According to r2SCAN, triclinic CdGaAlSTe₃ (space group P1) has an E_form of -0.63 eV atom⁻¹.
At the PBEsol level, trigonal Na₂LaAgI₆ (space group P-3m1) shows an E_form of -1.20 eV atom⁻¹.
According to PET-OMat-S (machine-learned potential), cubic ZrRuCoAl (space group F-43m) has an E_form of -0.62 eV atom⁻¹.
At the LDA level, rhombohedral BiCuSeTe (space group R-3m) (remark: doubtful: it includes the strain energy of another functional's geometry) shows an E_form of -0.14 eV atom⁻¹.
At the r2SCAN+SOC level, trigonal PtAg (space group P-3m1) shows an E_form of 0.00 eV atom⁻¹.
At the TPSS level, tetragonal Rh₄NiPtAl₆ (space group I4/mmm) (remark: doubtful: it includes the strain energy of another functional's geometry) shows an E_form of -0.98 eV atom⁻¹.
According to LDA, ScInSb2Te6 (space group R3m) has an E_form of -0.43 eV atom⁻¹.
At the r2SCAN level, TaMo2Mn (space group Immm) shows an E_form of 0.07 eV atom⁻¹.
At the r2SCAN level, triclinic Cu₂ScAlS₃Se (space group P1) shows an E_form of -1.12 eV atom⁻¹.
According to optB88-vdW, orthorhombic HgCdTe₂ (space group Pmc2₁) (remark: doubtful: it includes the strain energy of another functional's geometry) has an E_form of -0.22 eV atom⁻¹.
According to LDA, cubic TiV₃CN₃ (space group Pm-3m) has an E_form of -1.37 eV atom⁻¹.
At the r2SCAN+SOC level, trigonal HfNbInC (space group P-3m1) shows an E_form of -0.70 eV atom⁻¹.
According to HSE06, Nb7Ta (space group I4/mmm) (remark: doubtful: it includes the strain energy of another functional's geometry) has an E_form of 0.01 eV atom⁻¹.
At the MACE-MPA-0+D3(BJ) (machine-learned potential) level, Na2BaSnO4 (space group I-42m) shows an E_form of -2.10 eV atom⁻¹.
According to vdW-DF3-opt2, rhombohedral CaAl₂As₂ (space group R-3m) (remark: doubtful: it includes the strain energy of another functional's geometry) has an E_form of -0.73 eV atom⁻¹.
According to r2SCAN, Pt3STe5 (space group R3) (remark: doubtful: it includes the strain energy of another functional's geometry) has an E_form of -0.41 eV atom⁻¹.
At the TM level, Zr2BTe (space group P63/mmc) shows an E_form of -0.92 eV atom⁻¹.
According to PET-OMat-S (machine-learned potential), tetragonal HfPtPdZn (space group I-4m2) has an E_form of -0.82 eV atom⁻¹.
At the LDA level, tetragonal FeCu₂Zn₄ (space group I4/mmm) (remark: doubtful: it includes the strain energy of another functional's geometry) shows an E_form of 0.16 eV atom⁻¹.
At the N12 level, trigonal MgLaNi₂P₂ (space group P-3m1) shows an E_form of -1.01 eV atom⁻¹.
At the PET-OMAD-S (machine-learned potential) level, orthorhombic Y₂Sc₂GaN₅ (space group Immm) shows an E_form of -1.50 eV atom⁻¹.
At the HSE06 level, Ga4P2AsSb (space group P3m1) shows an E_form of -0.37 eV atom⁻¹.
According to HSE06, monoclinic AuGeTe₄ (space group C2/m) has an E_form of 0.02 eV atom⁻¹.
At the TM level, orthorhombic Al₃Ni₂ (space group Cmmm) (remark: doubtful: it includes the strain energy of another functional's geometry) shows an E_form of -0.49 eV atom⁻¹. In the lab, Al3Ni2 (δ, P-3m1) shows a formation enthalpy of -283 kJ/mol (298 K).